Calculated properties

r2SCAN+rVV10 run on (0001)-oriented wurtzite Al0.86B0.14N between short-circuited niobium-terminated NbN(111) electrodes, 8 cation planes thick, ordered alloy with zigzag chains of the rarer cation, rock-salt NbN strained to fit the film, single domain (remark: the same calculation in HSE06 missed its lab check; an electrode reconstructed; an interface reacted) finished: electron injection barrier at the electrode from which the polarization points away = 2.02 eV, φBn at the interface where P points from the film into the electrode = 2.46 eV, p-type Schottky barrier with polarisation pointing away from the interface = 3.10 eV, Schottky barrier for holes ΦBp (P toward the contact) = 2.66 eV
r2SCAN+rVV10 run on bare Ni(111), etch step NF3(g) → 2 F (each on 3 Ni) + NF (on 3 Ni) (NF3 breaking its N-F bond), 0.83 nm² cell finished: change in zero-point energy from the adsorbed state to the transition state = -0.04 eV, zero-point energy correction to the transition-state energy, relative to the separated reactants = -0.04 eV, ΔZPE of adsorption before reaction = 0 eV, zero-point correction to ΔEr, infinitely separated reactants to product = -0.02 eV